Crystal & Symmetry & Case & Theory & Remark & Work function [eV] \\
\hline
Y2GaSi2 & - & film with its surfaces parallel to the (100) planes, about 8 Å thick (on the ordered crystal's own axes), with Lu for the outermost Y & r²SCAN & - & 3.86 \\
tetragonal RhPt2 (001) surface & I41/amd & 11.6 Å film & LDA & - & 5.81 \\
orthorhombic Au5Cu (010) surface & Cmmm & 12.2 Å film & PBEsol & - & 5.04 \\
tetragonal V2MoPd (110) surface & P4/mmm & 6.5 Å film & r²SCAN+SOC & - & 4.63 \\
monoclinic La2Fe2P2N (110) surface & C2/m & 3.5 Å film & AM05 & - & 2.21 \\
tetragonal YRhAu2 (100) surface & I4/mmm & 4.0 Å film & mTASK & - & 3.01 \\
tetragonal Ti3Ir2Pd (110) surface & P4/mmm & 8.1 Å film & r²SCAN+SOC & - & 4.05 \\
hexagonal PdS (11-20) surface & P63/mmc & 7.2 Å film & LDA & - & 5.42 \\
PtSbSe & P3m1 & (11-20) surface, 11.7 Å film & r²SCAN & - & 5.05 \\
tetragonal WPt8 (001) surface & I4/mmm & 3.9 Å film & r²SCAN & - & 5.62 \\
tetragonal CaIr2Zn4 (101) surface & I4/mmm & 4.1 Å film & LDA & - & 3.93 \\
hexagonal Mg4In3 (0001) surface & P63/m & 10.6 Å film & LDA & - & 3.62 \\
Ti5MoCu2 & I4/mmm & (100) surface, 6.7 Å film & HSE06 & - & 4.23 \\
cubic MnCu2Ga (110) surface & Fm-3m & 6.2 Å film & BEEF-vdW & - & 4.72 \\
tetragonal WRu3 (100) surface & I4/mmm & 3.8 Å film & HSE06 & - & 4.43 \\
Zr2ZnN & Cmcm & (100) surface, 6.5 Å film & HSE06 & doubtful: the cells may differ in a second way, such as a distortion that only some of them made, so their differences needn't come from the stated change & 3.37 \\
Ba2TiMnSe6 & - & (10-10) film, about 12 Å thick, with Te for the outermost Se & r²SCAN & - & 4.22 \\
monoclinic IrBi2 (001) surface & C2/m & 11.7 Å film & vdW-DF-C09 & - & 3.88 \\
tetragonal Fe8Ga (110) surface & I4/mmm & 17.9 Å film & PBEsol & - & 5.07 \\
IrRh4 & - & film with its surfaces parallel to the (110) planes, about 8 Å thick ({210} on the underlying cubic axes), with Pt for the outermost Rh & LDA & - & 5.40 \\
tetragonal BaAg2Ge2 (100) surface & I4/mmm & 9.1 Å film & LDA & - & 3.92 \\
Hf4PdCu & P4/mmm & (110) surface, 4.5 Å film & r²SCAN & - & 3.85 \\
Ba6Au2Al & Fmmm & (100) surface, 8.5 Å film & HISS & - & 2.49 \\
hexagonal HfAuAl (10-10) surface & P-62m & 11.7 Å film & r²SCAN & - & 3.95 \\